Calculated properties

(010)-oriented orthorhombic iron tetraboride surface, film thickness 7.9 Å
functional: r2SCAN
remark: doubtful
WF: 5.85 eV

B2 NiMn in Pm-3m, (110) surface, 4.1 Å film
functional: PBEsol
WF: 4.54 eV

InGa4Sb5 in R3m, (11-20) surface, 8.8 Å film
functional: PBE+D3
calculated band-gap energy: 0.58 eV

(0001)-oriented hcp cobalt metal surface, film thickness 17.8 Å
functional: PBEsol
net magnetization: 1.60 μB/atom

orthorhombic MnAs (manganese monoarsenide) in #62, (100) facet, film thickness 8.1 Å
functional: PET-OMat-S (machine-learned potential)
surface energy per unit area: 1.59 J m⁻²

tetragonal Cu2 Ge2 La1 in #139, neutral vacancy on the lanthanum sublattice, 25-atom cell, chemical potentials of the pure elements
functional: WC
remark: doubtful: it includes the strain energy of another functional's geometry
energy of formation: 4.99 eV

Ge1 H1 Sn1, 2D sheet, Cl-terminated in place of the outermost H
functional: PBE
average distance from each atom to its closest neighbor: 2.376 Å
vertical distance between the top and bottom atoms: 10.06 Å
shortest interatomic distance between a substituted site and the remainder of the film: 2.195 Å

(11-20)-oriented hexagonal H1 I1 Ni1 surface in #194, film thickness 11.1 Å
functional: PBE
surface energy per unit area: 0.26 J m⁻²